Calculated properties

Task: estimate the DFT-r2SCAN result for Zr2BSe (space group R-3m).
Answer: spectral reflectance R(λ) at 450 nm 39 %, spectral reflectance R(λ) at 550 nm 38 %, spectral reflectance R(λ) at 633 nm 42 % and spectral reflectance R(λ) at 650 nm 43 %